First-principles data

H6KMnNa (I-4m2) / r2SCAN / highest spin moment of any atom: 2.413 μB